Crystal  Space group  Case  Theory  Remark  Result
wurtzite AlN  P63mc  Zn on Al's site next to a vacancy of Al, charge 0, spin 1, about Cs symmetry, nucleus: Zn with 4 N at 1.98 to 2.04 Å, part of the defect, 3.16 Å from the atom with the most spin  HSE06  the ground state is unsure; may be spin-contaminated  ⁶⁷Zn electric quadrupole coupling e²qQ/h 11.7 MHz; EFG asymmetry parameter η 0.28; ∫(ρ↑ − ρ↓) dV over the atom's Voronoi cell -0.010 electrons; integrated s spin density inside the atomic PAW sphere 0.005 electrons; spin-up minus spin-down p occupation in the atom's PAW sphere 0.005 electrons; d-orbital spin population in the atom's PAW sphere -0.021 electrons
alpha-Al2O3  -  (Mg(Al) + Zn(Al)) complex, charge +1, spin 3/2, about C1 symmetry, nucleus: Zn with 5 O at 1.90 to 2.07 Å, part of the defect, 5.62 Å from the atom with the most spin  HSE06  -  ⁶⁷Zn electric quadrupole coupling e²qQ/h -17.3 MHz; EFG asymmetry parameter η 0.86; ∫(ρ↑ − ρ↓) dV over the atom's Voronoi cell 0.146 electrons; integrated s spin density inside the atomic PAW sphere -0.026 electrons; spin-up minus spin-down p occupation in the atom's PAW sphere -0.030 electrons; d-orbital spin population in the atom's PAW sphere 0.201 electrons
wurtzite ZnO  P6_3mc  (Al(Zn) + Cu(Zn)) complex, charge +1, spin 1/2, about Cs symmetry, nucleus: Zn with 4 O at 1.97 to 1.99 Å, 3.18 Å from the atom with the most spin, mean of 2 alike  r²SCAN on HSE06 geometries  -  ⁶⁷Zn electric quadrupole coupling e²qQ/h -3.27 MHz; ∫(ρ↑ − ρ↓) dV over the atom's Voronoi cell 0.002 electrons
beta-Ga2O3  -  (Fe(Ga) + Zn(Ga)) complex, charge 0, spin 2, on the Ga site with 4 O at a mean 1.84 Å and the Ga site with 6 O at a mean 2.00 Å, about C1 symmetry, nucleus: Zn with 4 O at 1.90 to 2.03 Å, part of the defect, 3.37 Å from the atom with the most spin  HSE06  -  ⁶⁷Zn electric quadrupole coupling e²qQ/h 22.6 MHz; EFG asymmetry parameter η 0.32; ∫(ρ↑ − ρ↓) dV over the atom's Voronoi cell 0.003 electrons; integrated s spin density inside the atomic PAW sphere 0.002 electrons; spin-up minus spin-down p occupation in the atom's PAW sphere 0.002 electrons; d-orbital spin population in the atom's PAW sphere -0.001 electrons